First-principles data

Q: What does r²SCAN+rVV10 give for a (110)-cut slab of B1-GaN (Fm-3m) with 10 cationic layers and vacuum on both sides (2×2 supercell, 5 H₂O adsorbed on each surface per 50 Å² cell) (remark: not checked against measurements)?
A: The mean bond length of NH bound to 4 cations (inside the film) is 2.10 Å, the mean Bader charge of NH bound to 4 cations (inside the film) is -1.15 e, the average bond length of oxygen bonded to 4 cations within the film is 2.08 angstrom and the average Bader charge of O coordinated by 4 cations in the film interior is -1.37 e.

Q: What does PBEsol give for the band of the C-O stretch of O bonded to C and two W (the higher in wavenumber of 2 such; one mode per cell) at the reacting site after the step Mo(CO)6 → Mo(CO)5* + CO* on bare W(110) (1.1 nm² cell) (remark: such values missed their lab check in r2SCAN+rVV10; the product may have lower forms)?
A: The harmonic vibrational wavenumber ν̃ is 1368 1/cm.

Q: What does PBEsol on HSE06 geometries give for C on O's site next to F on O's site in HfZrO4 [Pc] (polar orthorhombic phase, Hf and Zr in alternate (001) planes, charge 0, spin 1/2, on the O site with 1 Hf and 2 Zr at a mean 2.11 Å and the O site with 2 Hf and 2 Zr at a mean 2.19 Å, about C1 symmetry, nucleus: O with 2 Hf at 2.12 to 2.23 Å and 2 Zr at 2.15 to 2.27 Å, 2.55 Å from the atom with the most spin) (remark: this charge is never the stable one)?
A: The ¹⁷O isotropic hyperfine coupling constant is -18.4 MHz, the anisotropic ¹⁷O hyperfine coupling constant b (A∥ = a + 2b) is -9.37 MHz, the electric quadrupole interaction constant eQV_zz/h of O-17 is -0.95 MHz and the site spin magnetisation (Voronoi-cell integration) is 0.064 electrons.

Task: estimate the DD-PBE0 on HSE06 geometries result for Ag on Ga's site in zinc-blende GaAs [F-43m] (charge -1, spin 1/2, about C1 symmetry, nucleus: Ga with 4 As at 2.42 to 2.46 Å, 2.42 Å from the atom with the most spin) (remark: sensitive to the k-mesh; the isotropic part lacks core polarization).
Answer: A_iso(⁶⁹Ga) -28.2 MHz and Ga-69 dipolar hyperfine constant A_dip (A∥ = A_iso + 2A_dip) -0.71 MHz

Task: estimate the r2SCAN result for polar orthorhombic (Pca21) Hf0.5Zr0.5O2 with Sc on 9.38% of the cation sites and P on 9.38% of the cation sites (stress-free, one quasi-random Hf13Zr13Sc3P3O64 cell, single domain, axis 1 the long one and 3 along the polarization as counted from fluorite) (remark: not checked against measurements).
Answer: C11 270 GPa, C22 318 GPa, C33 328 GPa, C23 142 GPa, C13 93 GPa and C12 117 GPa

Q: What does r²SCAN + T-matrix give for Mn on Ge's site in zinc-blende GeSi [F-43m] (ordered model, neutral, 3 unpaired electrons) (remark: not checked against measurements; leaves out scattering by the defect's spin or reorientation; rough, as its electronic state depends on the k-points; the real, disordered material conducts heat much less well)?
A: The lowest resonance frequency in phonon scattering from the phase shifts, including broad resonances is 1.7 THz.

Q: What does PBEsol on rescaled RPBE geometries give for the Heᵢ defect in cobalt [Fm-3m] (ferromagnetic, most stable site, He coordinated by 4 Co, He referenced to He gas) (remark: not checked against measurements)?
A: The solution energy without ZPE correction is 4.50 eV and the solution energy including RPBE zero-point energy is 4.58 eV.

Task: estimate the r2SCAN result for the (P(C)–Mg(Si)) defect complex in 4H-silicon carbide [P6₃mc] (on the quasi-cubic site of C and the quasi-cubic site of Si, net spin 2 μB at charge +1 and 1 μB at charge 0) (remark: the spin is unsure; this method missed its lab check).
Answer: E(+/0) - E_VBM 0.15 eV and E_CBM - E(+/0) 2.46 eV